crystal & symmetry & theory & remark & result \\
\hline
monoclinic In2RuVO8 & No. 13 & r2SCAN & - & maximum local magnetic moment 1.39 μ_B; volume magnetization μ0M 0.00 T; ferromagnetic stabilization energy relative to the lowest competing magnetic order -55 meV per magnetic atom \\
rhombohedral ZrNb2O5 & No. 148 & r2SCAN & the magnetic order is undecided & maximum local magnetic moment 0.14 μ_B; volume magnetization μ0M 0.02 T \\
trigonal Cr2Si & No. 157 & r2SCAN & - & maximum local magnetic moment 2.94 μ_B; volume magnetization μ0M 0.07 T; magnitude of the spin polarisation P at the Fermi energy 2 % \\
Mn2GeSe5 & P-1 & r2SCAN+rVV10 & - & maximum local magnetic moment 3.81 μ_B; volume magnetization μ0M 0.00 T; ferromagnetic stabilization energy relative to the lowest competing magnetic order -3 meV per magnetic atom \\